Computed values

r2SCAN run on MgZnO2 (Cm, no. 8) finished: minimum distance from Zn to its nearest neighbors = 1.968 angstrom, distance from zinc to the furthest atom in its first coordination sphere = 1.997 angstrom